First-principles data

With DFT-r2SCAN, we obtain for an O atom (bonded to 2 In and 2 Zn; 3.11 Å from the defect) at interstitial H (charge +1; as a hydroxyl; nearest metals In at 2.6 Å, Zn at 2.6 Å, Ga at 2.7 Å, In at 2.8 Å and Zn at 2.8 Å) in amorphous InGaZnO4 of low density (5.24 g/cm³) (remark: such values missed their lab check; a learned potential made the glass) a ¹⁷O C_Q of -3.58 MHz and an electric field gradient asymmetry parameter of 0.69.
Calculations on an O atom (bonded to 3 In; to 4 In without the defect; 3.98 Å from the defect) at an O vacancy holding two H (charge 0; as two H on metals; the missing O was bonded to 1 In, 1 Ga and 2 Zn; nearest metals Zn at 1.9 Å, Ga at 1.9 Å, Zn at 2.2 Å, In at 2.8 Å and Ga at 3.4 Å) in amorphous indium gallium zinc oxide with an atomic ratio of In:Ga:Zn = 3:1:2 with LAK on r2SCAN geometries (remark: such values missed their lab check; a learned potential made the glass; the sign means little, as η is near 1) yield a ¹⁷O C_Q of -2.71 MHz.
With r2SCAN with semicore states, we obtain for an O atom (bonded to 2 In and 1 Ga at 1.86 to 2.18 Å) in amorphous In-Ga-Zn oxide (In:Ga:Zn = 2:1:1) (defect-free, quenched sample 3) (remark: such values missed their lab check; a learned potential made the glass) a ¹⁷O C_Q of -4.64 MHz.